Calculated properties

Σ5(310) boundary in Cu with S segregated interstitially at both position 1 and position 2 by PET-MAD (a learned potential) => ΔE_seg per defect -1.08 eV, GB energy -0.771 J m⁻², GB excess volume 1.89 angstrom